Computed values

| Formula | System | Functional | Remark | Quadrupole coupling eQVzz/h of ⁴⁷Ti [MHz] |
|---|---|---|---|---|
| anatase (TiO2) | copper at the titanium position, charge 0, spin 3/2, about C2v symmetry, nucleus: Ti with 6 O at 1.81 to 2.10 Å, 3.15 Å from the atom with the most spin, mean of 2 alike | PBEsol on HSE06 geometries | not checked against measurements; a lower, rearranged state exists | 15.6 |